Crystal  Space group  Case  Functional  Remark  Result  experiment
AlMe3 adsorbed on bare Si0.5Ge0.5(100), with buckled dimers (p(2×2))  -  coverage 0.82 per nm², reacted: split into AlC2H6 (on Ge and Si) and CH3 (on Si), 1 Al-C bond opened  HSE06-D3//r2SCAN+rVV10  the same calculation in r2SCAN+rVV10 missed its lab check; one random arrangement of the alloy  reactive adsorption energy (against half a free Al2Me6 molecule) -2.01 eV  -
polar orthorhombic (Pca21) Hf₀.₅Zr₀.₅O₂ with Y on 6.25% of the cation sites and compensating vacancies on 1.56% of the O sites  -  (001) film, εxx = εyy = +2%, single SQS cell (Hf₁₅Zr₁₅Y₂O₆₃)  r2SCAN+rVV10  not checked against measurements  εr^S (static, mean) 25.1; static dielectric constant normal to the film at fixed strain 26.4; ε∞ (mean) 4.81; low-frequency dielectric constant along [100], the long axis, at constant strain 21.1; ε22^S (static) 27.8; static relative permittivity εr along the polar c-axis at constant strain 26.4  -
Ag segregated at the Σ9 (114)[11̄0] symmetric tilt grain boundary in bcc Mo  -  substitutional at a Mo site 2.1 Å from the GB plane, one solute per 0.84 nm²  r2SCAN  this method missed its lab check  solute segregation energy, referenced to a substitutional site in bulk Mo (negative values favour segregation) -0.63 eV  -
CH₂OH(a) → CH₂(a) + OH(a) on the rhodium (211) surface  -  -  harmonic transition-state theory on r2SCAN+rVV10//rev-vdW-DF2  the same calculation in rev-vdW-DF2 missed its lab check on barriers; the slab's lower magnetic state isn't used  200 °C forward rate constant, log10(k/s⁻¹) 5.2; 300 °C forward rate constant, log10(k/s⁻¹) 6.8; 400 °C forward rate constant, log10(k/s⁻¹) 7.9; lg(k_rev/s⁻¹) at 300 °C, site-normalised, unit coverages -0.6  -
amorphous In-Zn-O with In:Zn = 1:1  -  O atom (neighbours Zn at 2.04 Å (which has 4 O), In at 2.07 Å (5 O), In at 2.14 Å (5 O), In at 2.28 Å (6 O)), no defects, quench #3, broadening = 1 eV, energy calibrated to expt. ZnO peak  r2SCAN with a full core hole  not checked against measurements; a learned potential made the glass  O K-edge XANES peak height (absolute cross section, peak 1 of 2) 1.01 Mb; O K-edge absorption cross section at the 2nd of 2 peaks 0.84 Mb  -
3C-SiC  F-43m  B on C's site next to B on Si's site, in its lowest form at each charge  HSE06  not checked against measurements  relaxation volume in charge state +1 with the Fermi level at the valence band maximum -0.6 Å3; relaxation volume for q = +1, EF at the CBM -1.0 Å3; lower bound over defect orientations of the formation energy change per unit tensile biaxial strain in the (001) plane, charge +1, Fermi level at VBM -16 meV/%; maximum dE_f/dε over defect orientations for biaxial tensile strain in the (001) plane, q = +1, EF at the VBM 26 meV/%; strain derivative of the defect formation energy for uniaxial stress along [110] (tensile strain positive), charge state +1, EF at the VBM, minimum over defect orientations -31 meV/%; strain coefficient of the formation energy (tension positive) for uniaxial loading along [110] with free lateral relaxation, most positive over orientations, charge +1, Fermi level at EV 31 meV/%  -
hydroxylated monoclinic HfO2(-111), with 2.3 terminal OH and 2.3 bridging OH per nm²  -  reaction O-HfCl3* + H2O → O-HfCl2(OH)* + HCl (co-reactant's ligand exchange; following O-H* + HfCl4 → O-HfCl3* + HCl; the grafted Hf is bonded to two O and one OH of the surface), 1.31 nm² cell  r2SCAN+rVV10  not checked against measurements  adsorption energy prior to reaction, negative for binding -1.45 eV; ΔE_rxn from the separated reactants to the separated products -0.15 eV  -
bare α-Al₂O₃ (0001) substrate  -  C atom (bonded to N and 2 C; C-N 1.36 Å, C-C 1.40 to 1.41 Å) of intact adsorbed benzotriazole, coverage 0.73 × 10¹⁴ cm⁻²  r2SCAN+rVV10  -  height above the topmost non-hydrogen atom of the adsorbate-free surface 4.3 angstrom  -
amorphous SiO₂ network  -  one N2 molecule, bottleneck geometry for a single cell: centre to nearest atom of the empty glass 2.23 Å, ring composition 7 Si and 7 O, shortest guest–glass separation N···O 2.54 Å  r2SCAN+rVV10  a learned potential made the glass  site-to-site jump distance across the barrier 4.7 angstrom; maximum host-atom displacement between the endpoints of the migration step 0.1 angstrom; Em of that single hop from its higher-energy site (coarser settings) 0.66 eV; hopping barrier for that one jump from its deeper minimum, using coarser settings 1.00 eV  -
an O vacancy near the interface of amorphous HfO2 on amorphous Al2O3  -  0.5 Å into the amorphous HfO2 from interface 2, at a site bonded to 1 Al + 3 Hf  HSE06  one site in one model; not converged with the cell's size; this method missed its lab check; includes rebonding  configuration-coordinate difference ΔQ between the 0 and -2 charge states 21.2 amu^½ Å  -
the gas-phase ion-pair formation e⁻ + CFI3 → CI3⁺ + F⁻ + e⁻  -  -  B2GP-PLYP-D3(BJ)//ωB97X-D3(BJ)  not checked against measurements  reaction threshold energy from thermochemistry at 0 K 8.11 eV  -
gaseous CH2FCHF2  -  name: 1,1,2-trifluoroethane  CCSD(T)//ωB97X-D3(BJ)  not checked against measurements; the ion is at best metastable  AEA to a weakly bound anionic complex of fragments -0.44 eV; vertical photodetachment energy of the anion (loosely associated fragments) 4.15 eV  -
isolated neutral Pd–I diatomic system  -  ΔE = E_pair − ΣE_atom, lowest electronic state identified  scalar-relativistic CCSD(T)  not checked against measurements  interatomic potential energy U(r) at r = 1 Å 277.3 eV; interatomic potential energy U(r) at r = 1.1 Å 176.1 eV; interatomic potential energy U(r) at r = 1.2 Å 111.6 eV; interatomic potential energy U(r) at r = 1.3 Å 70.98 eV; interatomic potential energy U(r) at r = 1.4 Å 44.79 eV; interatomic potential energy U(r) at r = 1.5 Å 27.87 eV  -
Ru(0001) (bare) versus SiOCH, represented by methylated amorphous SiO₂ with 2.8 Si–CH₃ and 1.4 OH per nm²  -  initial uptake of tricarbonyl(2,3-dimethylbutadiene)ruthenium after the inhibitor 3-hexyne (100 Pa; a layer with a one-molecule gap in each cell wherever it stays), at 10 Pa precursor  transition-state theory on r2SCAN+rVV10 (no better than guessing on published processes)  this method missed its lab check on sticking probabilities; first steps on ideal surfaces, not a film's selectivity; one patch of a glass that a learned potential made; the slab may have a lower form; this approach missed its lab check on selectivity; uptake on Ru(0001) is rough; uptake on SiOCH may be too low  log10 of the ratio of the uptake rate on Ru(0001) to that on SiOCH at 150 °C -2.4  -
gas-phase reaction TiCp(NMe2)3 + H2 → TiCpH(NMe2)2 + HNMe2  -  -  ωB97M-V//PBE0-D3(BJ)  not checked against measurements  enthalpy of activation at 298 K (one step, relative to separated reactants) 124.6 kJ mol⁻¹; Δ‡G (one step, 298 K, 1 bar, from separated reactants) 166 kJ mol⁻¹; Δ‡G (one step, 500 K, 1 bar, from separated reactants) 194 kJ mol⁻¹; Δ‡G (one step, 700 K, 1 bar, from separated reactants) 222 kJ mol⁻¹  -
3C-SiC (F-43m) with B on 3.7% of the Si sites (1.8×10²¹ cm⁻³)  -  periodic array of neutral dopants, at the undoped r2SCAN lattice, no spin-orbit coupling  HSE06 on r2SCAN geometries  this method missed its lab check  conductivity effective mass of the undoped host with the same number of holes in the rigid-band model 0.690 m₀; unscreened plasma frequency ħω_p (rigid-band model of the undoped host, same hole density) 1.89 eV  -
Ir thermal ALD on Ir(111) with Ir(C₂H₄)₂(acac) as precursor and HCHO as co-reactant  -  doses: 10 Pa for 2 s then 100 Pa for 10 s, with 5 s purges, acac: acetylacetonate  a mean-field microkinetic model on optB88-vdW//rev-vdW-DF2 (worse than guessing on published processes)  this model missed its lab check; the model has no sink for the precursor's carbon, so any that stays limits growth; unlimited, CVD-like growth from an endless supply of gas, with solid C favoured  net GPC (Ir, 400 °C) 3.5 atoms/nm²  -
slab of Si(110) whose top-layer atoms are each capped with one H  -  etch step (*Si)(*SiH)2SiH + HCl(g) → (*Si)(*SiH)2SiCl + H2(g) (HCl replacing H), periodic slab with a lateral area of 1.25 nm²  r2SCAN+rVV10  -  Si-Cl distance at the transition state (a bond that the reaction forms) 2.59 Å; H-H distance at the transition state (a bond that the reaction forms) 0.87 Å; chlorine–hydrogen separation in the transition state for the bond that breaks 1.78 angstrom; silicon–hydrogen separation in the transition state for the bond that breaks 1.76 angstrom; lower limit on the imaginary-mode frequency νi at the saddle point 681 1/cm  -
polar orthorhombic (Pca21) ZrO₂ with Sc on 6.25% of the cation sites and compensating vacancies on 1.56% of the O sites  -  (111) epitaxial film, biaxial strain of -2%, alloy modelled by one Zr₃₀Sc₂O₆₃ SQS, spatially uniform switching via a tetragonal structure  LDA  not checked against measurements; probably an upper bound  ferroelectric switching barrier 20.2 meV per formula unit  -
monoclinic ZnGaInO₄  P2/m  vacancy–hydrogen complex (V_Ga–Hᵢ), Ga and Zn ordered in rows, charge -2, Cs symmetry, local vibrational mode: the highest of 3, mainly a stretch of O-H  r2SCAN  -  fractional contribution of the defect's hydrogen atom to the kinetic energy of the mode 0.94; modal KE fraction (O neighbour, 0.98 Å from defect H) 0.06  -
wurtzite Al₀.₈₃Sc₀.₁₇N doped with 8.33% Ga on the cation sites  -  fully relaxed, single Al₃₆Sc₈Ga₄N₄₈ SQS  PBEsol  -  open-circuit LA velocity along c, vL^D 9.24 km/s  -
(101̄0)-oriented hexagonal NbSi₂ surface  P6₄22  outer planes as cut: Si/Nb2/Si/Si2 at depths of 0.0/0.8/1.5/2.2 Å  r2SCAN+rVV10//rev-vdW-DF2  not checked against measurements  workfunction 4.32 eV  NbSi2 (P6222): work function 4.19 eV (298 K)
a single Ir adatom on Co(10-10)  -  -  RPBE  the same calculation in r2SCAN+rVV10 missed its lab check on barriers  Ea for hopping along the fast-diffusion direction 0.084 eV; second-lowest directional hopping barrier for surface diffusion 1.145 eV; Ea (exchange mechanism, adatom with surface atom) 0.871 eV  -
tetragonal MoSi₂  I4/mmm  free-standing (110) slab, 1.81 nm thick,, number of atomic layers N = 8  r2SCAN  this method missed its lab check on elements' work functions  work function Φ 4.06 eV  -